{"formula": "KLaS2", "sg": "R-3m, #166", "case": "uniaxial strain ε = -3% along [1-100]", "xc": "DFT (PBEsol)", "E_strained − E_unstrained [meV/atom]": 5.364, "uniaxial stress σ (positive in tension) [GPa]": -1.982}